DFT results

## cubic Nb3Sb [Pm-3n, no. 223], (001) plane strained biaxially by +0.8%
GGA-PBEsol results
strain-induced change in total energy: 2.223 meV atom⁻¹
⟨σ∥⟩ (tension positive): 2.836 GPa

## monoclinic InSc5N6 [Cm, no. 8]
GGA-PBE results
average volume per atom: 13.8 Å³ per atom